Computed values

I4/mmm Na2HgO2(001) on Fm-3m MgS(100); r2SCAN+rVV10; work of separation 0.451 J/m²; shortest distance across 1.98 Å; interface dipole -1.67 eV